Simulation summary

Compound; Space group; Functional; Remark; Result
InAlSe3; P63/mmc; PBE+D3(BJ); doubtful; N(E) within ~0.2 eV of E_F 0.017 states/eV per atom
Na3SbSe3; P213; DFT-LDA; doubtful: it includes the strain energy of another functional's geometry; formation enthalpy -0.80 eV atom⁻¹